DFT results

Crystal & Symmetry & Method & Energy separation between the two highest valence bands [eV] \\
\hline
Rb2PbCeO4 & P2/m & r²SCAN & 1.04 \\
BFO3Pb2 & P6_3/m, no. 176 & r²SCAN & 0.00 \\
N5Na5V2 & C2/m, no. 12 & r²SCAN & 0.01 \\
Li4InRh3O8 & R-3m & r²SCAN & 0.17 \\
spinel sodium molybdate & - & r²SCAN & 0.00 \\
HNbSeTe & R3m, no. 160 & r2SCAN+rVV10 & 0.25 \\
C8H10N2O4 & P-1, no. 2 & r2SCAN+rVV10 & 0.02 \\
N2O11Sr2Ti6 & Cm, no. 8 & r²SCAN & 0.24 \\
CoSbS3 & Pnma & r²SCAN & 0.17 \\
InNbO4 (indium niobate) & Cmcm, no. 63 & r²SCAN & 0.25 \\
Cs4Ga2S5 & P-1 & r2SCAN+rVV10 & 0.00 \\
CuInI4 & I-4 & r2SCAN+rVV10 & 0.00 \\
C20H20Br4I2N4 & P-1 & r2SCAN+rVV10 & 0.24 \\
F6Hg3SnTe2 & C2/m, no. 12 & r2SCAN+rVV10 & 0.06 \\
AtKO8S2 & C2/m, no. 12 & r²SCAN & 0.50 \\
Ba2HfO6Sn & Fm-3m, no. 225 & r²SCAN & 0.00 \\
AsBr6CuK2 & Fm-3m, no. 225 & r2SCAN+rVV10 & 0.49 \\
Bi2S3 & R-3m & r2SCAN+rVV10 & 0.78 \\
Ag2S4Tl2Zr & C2/m, no. 12 & r²SCAN & 0.10 \\
CaO6Si2Zn & C2/c, no. 15 & r²SCAN & 0.00 \\
K4Se2SnTe2 & Pnma, no. 62 & r2SCAN+rVV10 & 0.03 \\
C12H15Cl3NO5P & P2_1, no. 4 & r2SCAN+rVV10 & 0.00 \\
AgCl4ITl2 & P2/m, no. 10 & r2SCAN+rVV10 & 0.00 \\
MgCdSe2 & Pmn21 & r2SCAN+rVV10 & 0.11 \\
C2H4LiNaO5 & P-1 & r2SCAN+rVV10 & 0.00 \\
SiO2 (silicon dioxide) & Pna2_1, no. 33 & r²SCAN & 0.00 \\
MgN2Zr & R-3m, no. 166 & r²SCAN & 0.00 \\
NH4B5O6(OH)4·2H2O & Aea2, no. 41 & r2SCAN+rVV10 & 0.00 \\
O6RbSe2Y & Pnma, no. 62 & r²SCAN & 0.08 \\
ErVO4 & I41/amd & r²SCAN & 0.08 \\
C16H15NO4S & P-1, no. 2 & r2SCAN+rVV10 & 0.03 \\
KTP-type AsO5RbSn & - & r²SCAN & 0.00 \\